Computed values

Crystal & Space group & Theory & Remark & Result \\
\hline
tetragonal Na$_{4}$CrF$_{6}$ (sodium chromium fluoride) & P4/mmm, No. 123 & r2SCANh & - & site magnetic moment (max.) 2.81 μ_B; saturation magnetisation μ_0M_s 0.00 T; magnetic energy difference ΔE = E$_{other}$ − E$_{FM}$ (lowest-energy other order) -51 meV per magnetic atom \\
trigonal Ti-Zn-Sn compound TiZnSn$_{6}$ & P3, No. 143 & DFT (r2SCAN) & - & site magnetic moment (max.) 1.12 μ_B; saturation magnetisation μ_0M_s 0.01 T; absolute value of the spin polarization at E$_{F}$ 28 % \\
RaRuO4 & I41/amd & DFT (r2SCAN) & - & site magnetic moment (max.) 0.79 μ_B; saturation magnetisation μ_0M_s 0.00 T; magnetic energy difference ΔE = E$_{other}$ − E$_{FM}$ (lowest-energy other order) -17 meV per magnetic atom \\
monoclinic Ba$_{5}$CuC$_{2}$O$_{2}$ & Pm, No. 6 & DFT (r2SCAN) & the magnetic order is undecided & site magnetic moment (max.) 0.05 μ_B; saturation magnetisation μ_0M_s 0.01 T; absolute value of the spin polarization at E$_{F}$ 17 % \\
orthorhombic CuIrO$_{4}$ (copper iridium oxide) & Cmmm, No. 65 & DFT (r2SCAN) & - & site magnetic moment (max.) 0.66 μ_B; saturation magnetisation μ_0M_s 0.00 T; absolute value of the spin polarization at E$_{F}$ 0.00 %; magnetic energy difference ΔE = E$_{other}$ − E$_{FM}$ (lowest-energy other order) -14.5 meV per magnetic atom \\
rhombohedral NiCoO$_{3}$ (nickel cobalt oxide) & R3, No. 146 & r2SCAN+U & - & site magnetic moment (max.) 1.50 μ_B; saturation magnetisation μ_0M_s 0.26 T; magnetic energy difference ΔE = E$_{other}$ − E$_{FM}$ (lowest-energy other order) 111 meV per magnetic atom \\
monoclinic Pt$_{2}$WO$_{5}$ (platinum tungsten oxide) & Cm, No. 8 & DFT (r2SCAN) & the magnetic order is undecided & site magnetic moment (max.) 0.35 μ_B; saturation magnetisation μ_0M_s 0.01 T; absolute value of the spin polarization at E$_{F}$ 1 %; magnetic energy difference ΔE = E$_{other}$ − E$_{FM}$ (lowest-energy other order) -13 meV per magnetic atom \\
orthorhombic SrLaAlTcO$_{6}$ & Pmma, No. 51 & DFT (r2SCAN) & - & site magnetic moment (max.) 1.51 μ_B; saturation magnetisation μ_0M_s 0.00 T; magnetic energy difference ΔE = E$_{other}$ − E$_{FM}$ (lowest-energy other order) -234 meV per magnetic atom \\
monoclinic MnScTiO$_{5}$ (manganese scandium titanium oxide) & Cc, No. 9 & r2SCAN+U & - & site magnetic moment (max.) 3.31 μ_B; saturation magnetisation μ_0M_s 0.00 T; magnetic energy difference ΔE = E$_{other}$ − E$_{FM}$ (lowest-energy other order) -10 meV per magnetic atom \\
trigonal Hf-V-Mn-Al compound Hf$_{3}$V$_{6}$MnAl$_{2}$ & P3m1, No. 156 & DFT (r2SCAN) & the magnetic order is undecided & site magnetic moment (max.) 3.91 μ_B; saturation magnetisation μ_0M_s 0.02 T; absolute value of the spin polarization at E$_{F}$ 3 %; magnetic energy difference ΔE = E$_{other}$ − E$_{FM}$ (lowest-energy other order) -1 meV per magnetic atom \\
triclinic Ca-Sc-Mn compound CaSc$_{5}$Mn$_{3}$ & P-1, No. 2 & DFT (r2SCAN) & - & site magnetic moment (max.) 3.71 μ_B; saturation magnetisation μ_0M_s 0.00 T; absolute value of the spin polarization at E$_{F}$ 0.00 %; magnetic energy difference ΔE = E$_{other}$ − E$_{FM}$ (lowest-energy other order) -103 meV per magnetic atom \\
tetragonal Sr$_{4}$CoN$_{3}$ (strontium cobalt nitride) & I4/mmm, No. 139 & DFT (r2SCAN) & - & site magnetic moment (max.) 1.83 μ_B; saturation magnetisation μ_0M_s 0.13 T; absolute value of the spin polarization at E$_{F}$ 1 %; magnetic energy difference ΔE = E$_{other}$ − E$_{FM}$ (lowest-energy other order) 21.1 meV per magnetic atom \\
monoclinic SrMnO$_{2}$(SO$_{4}$) & P2$_{1}$/c, No. 14 & r2SCAN+U & - & site magnetic moment (max.) 2.53 μ_B; saturation magnetisation μ_0M_s 0.00 T; magnetic energy difference ΔE = E$_{other}$ − E$_{FM}$ (lowest-energy other order) -5 meV per magnetic atom \\
orthorhombic LiGd$_{2}$HI$_{4}$ & Pmma, No. 51 & DFT (r2SCAN) & - & site magnetic moment (max.) 6.98 μ_B; saturation magnetisation μ_0M_s 0.00 T; magnetic energy difference ΔE = E$_{other}$ − E$_{FM}$ (lowest-energy other order) -75 meV per magnetic atom \\
triclinic GeV$_{3}$OS$_{4}$ & P-1, No. 2 & r2SCAN+rVV10 & - & site magnetic moment (max.) 1.81 μ_B; saturation magnetisation μ_0M_s 0.00 T; absolute value of the spin polarization at E$_{F}$ 0.00 %; magnetic energy difference ΔE = E$_{other}$ − E$_{FM}$ (lowest-energy other order) -67 meV per magnetic atom \\
Co2IrBi & P-3 & r2SCAN+rVV10 & the magnetic order is undecided & site magnetic moment (max.) 1.96 μ_B; saturation magnetisation μ_0M_s 0.66 T; absolute value of the spin polarization at E$_{F}$ 37 %; magnetic energy difference ΔE = E$_{other}$ − E$_{FM}$ (lowest-energy other order) 0.0 meV per magnetic atom \\